Within r²SCAN ΔSCF, oxygen incorporated on the sulfur sublattice neighboring titanium incorporated on the molybdenum sublattice (OS–TiMo) in 2H-molybdenum(IV) sulfide [P63/mmc] (2H polytype, at the measured lattice, charge -2, atom: O with 1 Ti at 2.02 Å and 2 Mo at 2.06 Å, part of the defect) (remark: such values missed their lab check) is found to have a core-level O 1s binding-energy shift (relative to O on S's site at charge 0) of -1.27 eV, an initial-state part of the O 1s shift (relative to O on S's site at charge 0) of -1.35 eV and a final-state (screening) part of the O 1s shift (relative to O on S's site at charge 0) of 0.08 eV. Within rev-vdW-DF2 on r²SCAN+rVV10 geometries, one Xe atom in GeS2 glass (at one cell's bottleneck, in a ring of 12 Ge and 12 S atoms, centred 2.73 Å from the nearest atom of the undisturbed glass, closest contact Xe to S 3.35 Å) (remark: not checked against measurements; a learned potential made the glass; the top is approximate, as no saddle converged) is found to have a barrier to permeation (highest point of the easiest path through the glass, relative to the free gas) of 0.46 eV and a barrier to diffusion (highest point of the easiest path through the glass, relative to the lowest site) of 0.84 eV. Within HSE06 on r²SCAN geometries, an O atom (bonded to 1 In and 2 Ga at 1.83 to 2.19 Å) in amorphous InGaZnO_x (In/Ga/Zn molar ratio 2/3/1) (quenched sample no. 8, free of defects) (remark: such values missed their lab check; a learned potential made the glass) is found to have a quadrupole coupling C_Q of ¹⁷O of 5.43 MHz. An H atom (of a hydroxyl; nearest O at 1.008 and 1.65 Å; its O has Zn at 1.98 Å (which has 4 O), Zn at 2.02 Å (4 O), Zn at 2.03 Å (4 O)) at interstitial H (charge +1; as a hydroxyl; nearest metals Zn at 2.4 Å, Zn at 2.5 Å, Zn at 2.5 Å, Zn at 2.6 Å and Zn at 2.6 Å) in amorphous Ga-Zn oxide (Ga:Zn = 1:5) was studied in HSE06 on r²SCAN geometries (remark: such values missed their lab check, which had only other elements; a learned potential made the glass), where its quadrupole coupling C_Q of ²H equals 0.174 MHz and its field-gradient asymmetry η equals 0.03. Within r2SCAN, the 12 non-hydroxyl O atoms (those within 4 Å of the defect) at interstitial H (charge -1; as a hydroxyl; nearest metals In at 2.5 Å, In at 2.6 Å, In at 2.6 Å, Ga at 2.7 Å and Zn at 3.0 Å) in amorphous InGaZnO_x (In/Ga/Zn molar ratio 5/1/3) (remark: not checked against measurements; a learned potential made the glass; it may ionize in a larger cell; metals trap two of the electrons, and in HSE06 such forms are almost never as stable as charge +1; without the cell's charged background, about 0.2 eV higher per unit of positive charge) is found to have a mean initial-state O 1s binding-energy shift (relative to the same atoms without the defect) of 0.02 eV. Within HSE06, carbon incorporated on the oxygen sublattice neighboring fluorine incorporated on the oxygen sublattice (CO–FO) in hafnium dioxide (HfO2) [Pca21] (charge 0, spin 1/2, on the O site with 3 Hf at a mean 2.10 Å and the O site with 4 Hf at a mean 2.18 Å, about C1 symmetry, nucleus: Hf with 6 O at 2.04 to 2.29 Å and 1 C at 2.23 Å, 2.23 Å from the atom with the most spin) (remark: this charge is never the stable one; the electron may be partly the host's own) is found to have a net spin on the atom (in its Voronoi cell) of 0.051 electrons, a net s spin on the atom (in its PAW sphere) of 0.001 electrons, a net p spin on the atom (in its PAW sphere) of 0.003 electrons and a net d spin on the atom (in its PAW sphere) of 0.044 electrons. Within HSE06-D3(BJ)//r²SCAN+rVV10 with a ωB97M-V cluster correction, the etch step (*O)3SiF + CF2(g) → (*O)2SiF-CF2-*O (CF2 inserting into the Si-O back bond) on amorphous SiO2 with a surface OH density of 4.1 nm⁻² (initial-state d(Si–F) = 1.58 Å, d(Si–O) = 1.60, 1.61, 1.63 Å, broken bond 1.60 Å, 1.45 nm² surface cell) (remark: r2SCAN+rVV10 missed its lab check on barriers; one patch of a glass that a learned potential made; one site of one small amorphous model; the reference surface relaxed to a lower form; the surface is metastable, as it has a lower form) is found to have an activation barrier (from the adsorbed state) of 0.79 eV, a transition-state energy (relative to the separated reactants) of 0.66 eV, a reverse barrier of 0.85 eV and an overall barrier (largest rise from any state to a later one) of 0.79 eV. Within PBEsol, the band of the bend of SiH bonded to three Si (4 modes per cell) at the reacting site before the step O-H* + O-MoO2Cl* → (O)2MoO2* + HCl (earlier: MoO2Cl2 binds at O-H and loses Cl as HCl) on OH/H-terminated Si(100)-(2×1) (one of each per dimer, all OH on the same side of the dimer row) (1.2 nm² surface cell) (remark: not checked against measurements; another conformer than in r2SCAN+rVV10) is found to have an infrared intensity (per cell, field normal to the surface) of 0.4 km/mol. a freestanding ZrO2 membrane with (211) faces and 2 cation layers, derived from the antipolar orthorhombic Pbca polymorph (10.1 x 5.3 x 5.1 Å reference cell for hkl, uncovered surfaces) was studied in r²SCAN+rVV10 (remark: not checked against measurements; it may have no barrier to the lower form; only metastable), where its energy above the lowest structure found for this film equals 46 meV per cation. gaseous NbCl5(OMe2)⁻ (doublet, anion of: pentachloro(dimethyl ether)niobium) was studied in ωB97X-D3(BJ), where its largest Cl-Nb-O angle equals 179 degrees. Within r²SCAN+rVV10, Ta adatom on freestanding pristine 1H-MoS2 monolayer, biaxially stretched by 2% (remark: not checked against measurements; a trap on the path costs more to leave) is found to have a barrier to pass through the sheet from where it lands of 0.49 eV. Within HSE06, C on O's site next to Mg on Al's site in α-Al2O3 [R-3c] (charge -1, spin 1, about C1 symmetry, nucleus: O with 3 Al at 1.81 to 1.99 Å and 1 Mg at 2.08 Å, 2.65 Å from the atom with the most spin) is found to have a principal ¹⁷O hyperfine value (smallest in size) of -11.3 MHz, a principal ¹⁷O hyperfine value (middle in size) of -11.4 MHz, a principal ¹⁷O hyperfine value (largest in size) of -25.8 MHz and a core-polarization part of the isotropic ¹⁷O hyperfine coupling of 3.56 MHz. the aqueous cleavage of the Si-O bond of Si(CH2NH2)(OH)2-OSiH3 (a cluster model of a low-k film or a silane's monolayer) by H3PO4 (3 further explicit waters, etchant at 1 mol/L, associative path) was studied in ωB97M-V/SMD//B3LYP-D4 (remark: this method missed its lab check), where its Gibbs energy barrier at 25 °C (largest rise from the reactants or any minimum reached first) equals 49.8 kJ/mol and its log10 of the Eyring rate per bond in s⁻¹ (25 °C, 1 mol/L of etchant) equals 4.1. indium solute at the Σ11[1-10](332) symmetrical tilt grain boundary in face-centered cubic copper (areal solute density 1/1.20 nm⁻²) was studied in r2SCAN (remark: this method missed its lab check), where its segregation energy from a substitutional site in bulk Cu (negative if bound) (most stable site) equals -0.67 eV. Within ωB97X-D3(BJ), the gas-phase protolysis WF3I3 + HI → WF2I4 + HF is found to have a W-I distance (new bond in the first product) of 2.61 Å, a W-I Mayer bond order (new bond in the first product) of 1.09, a Hirshfeld charge on the W in the first product of 0.47 e, a H-F distance (new bond in the second product) of 0.93 Å and a H-F Mayer bond order (new bond in the second product) of 0.97. the reaction Ru(acac)3* + O* → Ru(CH3C(O)CHC(CH2)O)(acac)2* + OH* on Ru(10-15) precovered with 5.9 O per nm² (1.69 nm² cell, acac: acetylacetonate) was studied in optB88-vdW//rev-vdW-DF2 (remark: the same calculation in rev-vdW-DF2 missed its lab check on clean surfaces' barriers; the layer rearranges into a higher form than its reference, and a lower one may exist; the search may have missed a lower arrangement of the layer; the clean surface's cell may differ in width), where its energy of the transition state less that on the clean surface, both relative to the gas equals 2.70 eV.